Calculated properties

Ti$_2$Ru$_3$PtAl$_2$ (space group I$\bar{4}$m2, tetragonal) by DFT-PBEsol -> cell volume per atom 13.8 Å^3/atom
Li3Ga (space group Fm-3m), -1.2% biaxial strain in the (110) plane by DFT (LDA) -> cell volume per atom 14.5 Å^3/atom
B$_4$N$_2$PAs (space group R3m, rhombohedral), -0.5% uniaxial strain along [0001] by GFN1-xTB (tight binding) -> cell volume per atom 9.2 Å^3/atom
Mg$_5$CdS$_6$ (space group C2/m, monoclinic) by PET-OMAD-S (machine-learned potential) -> cell volume per atom 17.8 Å^3/atom